Simulation summary

otherwise clean Si(001)-2×1, with one Ge atom in the nearest like top site that isn't bonded to the site, reaction Cl* + H* → HCl(g) (recombinative desorption) at the two atoms of one dimer (Si-Cl and Si-H), 2.36 nm² cell by rev-vdW-DF2//r²SCAN+rVV10 (remark: not checked against measurements) => reaction energy with products at infinite separation 2.64 eV
the product complex of the gas-phase silylation MoBr4 + Si2H6 → Mo(SiH3)Br3 + SiH3Br, triplet by ωB97X-D3(BJ) => Mo-Br bond length (bond that breaks during the reaction) 2.94 Å, Mayer bond order (MBO) of the Mo–Br bond cleaved during the reaction 0.25, breaking Si–Si bond length 6.11 Å, Mayer bond order of the breaking Si–Si bond 0.00, separation of the molybdenum and silicon atoms between which the reaction forms a bond 2.47 Å, Mo–Si Mayer BO (bond made in the reaction) 0.99
aqueous ligand substitution [InF4(H2O)2]⁻ + F⁻ → [InF5(H2O)]²⁻ + H2O by PBE0-D3(BJ)/SMD//B3LYP-D4 with 12 explicit outer waters (remark: the same calculation in ωB97M-V/SMD missed its lab check; the method's mean absolute error on like measurements is 2.2 log units) => common logarithm of the equilibrium binding constant at 25 °C -0.8
CoCl2(10-14) facet, reaction Co* + Cl* + HCOOH(g) → Co(HCOO)* + HCl(g) at a top Co atom (originally bonded to 5 Cl), 1.49 nm² surface cell by HSE06-D3(BJ)//r²SCAN+rVV10 (remark: not checked against measurements) => reaction energy of ligand uptake 0.31 eV
W in Im-3m, no. 229, Ni at a substitutional site (Ni_W) by r²SCAN => Ni Bader charge -0.32 e, μ(Ni) 0.0 Bohr magnetons, relaxation volume -3.7 Å^3, closest Ni-W contact 2.74 Å
Si vacancy near the interface of HfO2/SiO2 on Si0.75Ge0.25(001) strained to Si, 7.3 Å into the Si0.75Ge0.25 from interface 1, the upper (001) face of Si0.75Ge0.25 against SiO2, at a site bonded to 2 Ge + 2 Si by HISS (remark: one site in one model; shallow levels aren't counted; a nearby site is lower; a lower state of another sort isn't counted; a charge may be bound only by the small cell) => preferred charge state in the p-type limit (Fermi level at the Si0.75Ge0.25 VBM) 1 e, most stable defect charge when the Fermi energy is at the bottom of the Si0.75Ge0.25 conduction band -4 e
a-InGaZnO4 (cooling rate 3 K/ps), O atom (bonded to 2 In, 1 Ga and 1 Zn; 2.72 Å from the defect) at an O vacancy (charge +2; the missing O was bonded to 1 In, 2 Ga and 1 Zn; nearest metals In at 2.2 Å, Zn at 2.4 Å, Ga at 2.5 Å, Ga at 2.8 Å and In at 3.1 Å) by r²SCAN (remark: not checked against measurements; a learned potential made the glass; without the cell's charged background, about 0.2 eV higher per unit of positive charge; with the core hole its sign may differ) => O 1s binding energy shift in the initial-state approximation, relative to the O mean in the pristine film 0.55 eV, O 1s BE shift (initial state only, same atom, defective minus pristine) 0.42 eV
gas-phase ion-pair process e⁻ + RuF(NH2) → RuF⁺ + NH2⁻ + e⁻ by CCSD(T)//ωB97X-D3(BJ) (remark: not checked against measurements) => thermodynamic threshold (T = 0 K) 10.92 eV
polar orthorhombic (Pca21) ZrO2 with Ce on 6.25% of the cation sites, (001) film at -2% biaxial strain, one quasi-random Zr30Ce2O64 cell, uniform polarization reversal with the polar and spacer layers swapping roles by HSE06 on r²SCAN+rVV10 geometries => theoretical VBM–CBM gap (at the transition state) 4.21 eV
N2H4 on O-precovered Mo(110) (10.7 O/nm²), surface cell area 1.12 nm² by rev-vdW-DF2 (remark: this method missed its lab check on clean surfaces; the layer has a lower arrangement that the search missed) => binding energy to the surface (negative if bound) -1.96 eV, change in adsorption energy relative to the clean surface (positive = weaker binding) -0.23 eV
zinc blende GaAs in F-43m, no. 216, Na-for-Ga substitution (Na_Ga), charge state -2, free-carrier scattering neglected, defect concentration 1 × 10²⁰ cm⁻³ by PBEsol (partly with r²SCAN force constants) + T-matrix and Boltzmann transport (remark: the same calculation in r2SCAN missed its lab check on dopants that give free carriers; the defect's scattering is probably a little low; rough, as an atom is too loosely held to be harmonic) => κL (300 K, boundary MFP 20 nm) 4.53 W/m-K, κL (300 K, boundary MFP 100 nm) 7.87 W/m-K, κL (300 K, boundary MFP 1000 nm) 11.5 W/m-K
thermal ALD of Ni2Si on Ni-terminated δ-Ni2Si(100) (axes b < a < c) from Ni(CH2CHCH2)2, then SiH4, doses: 10 Pa for 2 s then 100 Pa for 10 s, with 5 s purges by a mean-field microkinetic model on r²SCAN+rVV10//rev-vdW-DF2 (worse than guessing on published processes) (remark: this model missed its lab check; growth from the precursor alone may be false; the precursor already loosens a ligand as it lands; the model has no sink for the precursor's carbon, so any that stays limits growth; saturation is unsure, as dense layers rebuild the surface; unlimited, CVD-like growth from an endless supply of gas, off the film's composition, with solid C favoured; the amount may depend on the film's assumed reach) => net areal density of Ni atoms added per cycle at 200 °C 40 atoms/nm², net areal density of Si atoms added per cycle at 200 °C 81 atoms/nm², net areal density of Ni atoms added per cycle at 300 °C 470 atoms/nm², net areal density of Si atoms added per cycle at 300 °C 930 atoms/nm²